MS2 gives GeSi4C5 (I-4) (remark: doubtful) an electron band mass of 0.30 m₀.